Task: estimate the r2SCAN result for a dilute Ca solute in Ir7Co3 (C2/m, No. 12).
Answer: heat of solution of Ca 1.04 eV, heat of solution of Ca at saturation 2.68 eV and change of volume by one atom of Ca 10.5 Å³

Q: What does r2SCAN give for a dilute Ca solute in Zr5YN4 (C2/m, No. 12)?
A: The heat of solution of Ca is 0.72 eV, the heat of solution of Ca at saturation is 0.72 eV and the change of volume by one atom of Ca is -0.7 Å³.

Task: estimate the r2SCAN result for a dilute Ca solute in MgZr2N (R-3m).
Answer: heat of solution of Ca 0.66 eV, heat of solution of Ca at saturation 1.05 eV and change of volume by one atom of Ca 4.9 Å³

Task: estimate the r2SCAN result for a dilute Ca solute in cubic ZrN.
Answer: heat of solution of Ca -1.99 eV, heat of solution of Ca at saturation 0.13 eV and change of volume by one atom of Ca 2.9 Å³

Q: What does r2SCAN give for a dilute Ca solute in Zr3N (R-3c, No. 167)?
A: The heat of solution of Ca is 1.74 eV, the heat of solution of Ca at saturation is 1.74 eV and the change of volume by one atom of Ca is 5.1 Å³.

Q: What does r2SCAN give for a dilute Ca solute in Zr3HfN2 (P-3m1, No. 164)?
A: The heat of solution of Ca is 1.50 eV, the heat of solution of Ca at saturation is 1.50 eV and the change of volume by one atom of Ca is 6.2 Å³.

Task: estimate the PBEsol result for a dilute Ca solute in Ta4NbC4 (I4/m).
Answer: heat of solution of Ca 1.42 eV, heat of solution of Ca at saturation 1.42 eV and change of volume by one atom of Ca 7.0 Å³

Q: What does r2SCAN give for a dilute Ca solute in α-Pt2Si?
A: The heat of solution of Ca is -0.05 eV, the heat of solution of Ca at saturation is 2.64 eV, the change of volume by one atom of Ca is 14.5 Å³ and the binding energy of Ca with a vacancy is -0.14 eV.

Task: estimate the r2SCAN result for a dilute Ca solute in Ti4ScN6 (Cmcm, No. 63).
Answer: heat of solution of Ca -2.71 eV, heat of solution of Ca at saturation -0.10 eV and change of volume by one atom of Ca 4.2 Å³